Simulation summary

rev-vdW-DF2 predicts that the step from cyclo[CCHCHCHCH]* and O* (initial state) to cyclo[CCCHCHCH]* and OH* (final state) on the Mo(110) facet has a C-H distance in the transition state (breaking bond) of 1.54 Å, a H-O distance in the transition state (forming bond) of 1.21 Å, a magnitude of the transition state's imaginary frequency (rigid slab) of 1379 cm-1, a net Bader charge on the adsorbate in the transition state of -1.98 e and a zero-point correction to the forward barrier of -0.12 eV.
r2SCAN+rVV10 gives a free-standing (100) film of 6 cation layers cut from antipolar orthorhombic (Pbca) HfO2 (indexed on a 10.0 × 5.2 × 5.0 Å cell, 2×1 cell, bare) (remark: this method missed its lab check) a change from the bulk in the spacing between cation layers 1 and 2 (counted from the surface, mean of both faces) of 5.6 %, a change from the bulk in the spacing between cation layers 2 and 3 (counted from the surface, mean of both faces) of -0.6 % and a change from the bulk in the spacing between cation layers 3 and 4 (counted from the surface, mean of both faces) of 0.5 %.
r2SCAN+rVV10 predicts that polar o-ZrO2 (Pca21) with 12.5% Y on the cation sublattice, 3.12% compensating vacancies on the O sublattice and sequential dopant filling of neighboring cation planes normal to the a axis (stress-free, Zr28Y4O62 cell, uniform polarization reversal with oxygen crossing the cation planes, through Pbcm) (remark: this method missed its lab check; the polar phase is strongly distorted; includes an atom's hop to another site; real films switch at far lower fields) has an intrinsic coercive field from the path's steepest slope (forward) of 17.4 MV/cm and an intrinsic coercive field from the path's steepest slope (backward) of 16.1 MV/cm.
transition-state theory on HSE06-D3(BJ)//r2SCAN+rVV10 predicts that the reaction BCl3 → BCl2* + Cl* on Si(100)-(2×1) with two H per dimer, one on each dimer atom (1.18 nm² cell, gas at 10 Pa) (remark: r2SCAN+rVV10 missed its lab check on sticking probabilities; with estimated vibrations) has a log10 of the rate constant of the reaction from the adsorbed state in s⁻¹ (250 °C) of -6.1.
r2SCAN+rVV10 gives the reaction MoOCl3* + H2 → MoHOCl2* + HCl on amorphous Al2O3 with 7.2 OH per nm², carrying the product of O-H* + MoOCl4 → O-MoOCl3* + HCl (1.11 nm² cell) (remark: one patch of a glass that a learned potential made; the slab has a lower form) a length of the new Mo-H bond in the product of 1.69 Å.
HSE06 on r2SCAN geometries (VASP) gives Ge on Al's site at the intrinsic stacking fault on (111) in AlSb (F-43m) (charge +1, relative to its site in the bulk on the polar fault's lower-energy side) (remark: not checked against measurements; uncertain by about 0.005 eV from the potential step across the fault) a site energy (0.5 Å from the fault's middle towards the cation face, in hexagonal stacking) of 0.012 eV, a site energy (3.1 Å from the fault's middle towards the anion face, in hexagonal stacking) of 0.011 eV and a site energy (4.0 Å from the fault's middle towards the cation face, in cubic stacking) of 0.006 eV.
ωB97M-V//ωB97X-D3(BJ) predicts that the gas-phase dissociative electron attachment e⁻ + SnMe(SiH3) → Sn(SiH3)⁻ + CH3 (remark: not checked against measurements) has a thermochemical threshold energy at 0 K of 0.79 eV.
HISS predicts that an O vacancy near the interface of Hf0.5Zr0.5O2/SiO2 on Si(001) (0.4 Å into the amorphous SiO2 from interface 3, the second interface of SiO2 with Hf0.5Zr0.5O2, at a site bonded to 1 Hf + 1 Si + 1 Zr, Fermi level at the VBM of Si, against O2 molecules) (remark: one site in one model; not converged with the cell's size; not checked against measurements) has a formation energy (charge +2) of 5.94 eV and a formation energy (charge +1) of 7.03 eV.